Computed values

According to PET-MAD-S 1.6 (machine-learned potential), AlGaCuTi [Pmmm, no. 47] has a cell volume per atom of 14.2 Å^3/atom.
At the BEEF-vdW level, Y2Ba2O5 [C2/m, no. 12] (-4.5% [100] uniaxial strain) shows a cell volume per atom of 17.5 Å^3/atom.